Q: What does SevenNet-0 (machine-learned potential) give for TiSiC2 (space group P63mc, #186)?
A: The heat of formation is -0.27 eV/atom.

Q: What does PBEsol give for Sn2Si3C2Ge3 (space group R3m)?
A: The heat of formation is 0.47 eV/atom.

Task: estimate the rev-vdW-DF2 result for a two-dimensional structure of GeSb2STe3 (space group R3m, #160) (1L).
Answer: heat of formation -0.13 eV/atom

Task: estimate the PBEsol result for a two-dimensional structure of Bi2Sb4TeSe8.
Answer: heat of formation -0.25 eV/atom

Q: What does PET-OMat-S (machine-learned potential) give for rock-salt yttrium nitride (space group Fm-3m, #225)?
A: The heat of formation is -1.79 eV/atom.
When it is measured, the formation enthalpy is -71.5 kcal/mol (fcc, 298 K).

Q: What does PW91 give for MoTiSi4 (space group F222, #22) (remark: doubtful: it includes the strain energy of another functional's geometry)?
A: The heat of formation is -0.47 eV/atom.

Q: What does SevenNet-0 (machine-learned potential) give for Al5Cu2Rh5Nb2 (space group P4mm, #99)?
A: The heat of formation is -0.70 eV/atom.

Task: estimate the PBE+D3(BJ) result for W2NbS6 (space group Cm, #8).
Answer: heat of formation -1.02 eV/atom

Q: What does PBEsol give for In4Au (space group Ccce, #68) (remark: doubtful: it includes the strain energy of another functional's geometry)?
A: The heat of formation is -0.09 eV/atom.

Task: estimate the PET-OMat-S+D3(BJ) (machine-learned potential) result for GaIn3Sb4 (space group P-43m, #215).
Answer: heat of formation -0.04 eV/atom

Q: What does PBE give for Ga2NAs (space group P3m1, #156)?
A: The heat of formation is -0.05 eV/atom.

Task: estimate the AM05 result for Ag2GeS3 (space group Cmc21, #36) (remark: doubtful: it includes the strain energy of another functional's geometry).
Answer: heat of formation -0.17 eV/atom
When it is measured, the formation enthalpy is -198 kJ/mol (298 K, EMF).